Calculated properties

Q: What does DFT (PBEsol) give for Ta2Nb2AsP3 (Cm)?
A: The polycrystalline transverse sound velocity is 3.518 km/s and the θ_D from elastic constants is 463.2 K.